Calculated properties

Crystal  Symmetry  Theory  net magnetic moment μ [μB/atom]
LiBaNbO4  P4/nmm  r2SCAN  0.0
Cs₂Hg(SeO₃)₂  R3̄m, #166  r2SCAN  0.0
PbPtBr₆  R3̄, #148  r2SCAN+rVV10  0.0
Ba2CuReO6  R3m  r2SCAN  0.0
NaBaTeF  P4/nmm, #129  r2SCAN+rVV10  0.0
LiLa₅S₈  I4̄, #82  r2SCAN  0.0
NaZrSiN₃  Cmcm, #63  PBE  0.0
Cs₂Be₂O₃  Fmm2, #42  r2SCAN+rVV10  0.0
ordered Na₀.₅Li₀.₅AuS₂  C2/m, #12  HSE06  0.0
ZrMn₄P₂  P4/nmm, #129  r2SCAN  0.0
Li₂EuN₂  P3̄m1, #164  r2SCAN  1.0
CaYMoO₄  P4₁22, #91  r2SCAN+U  0.0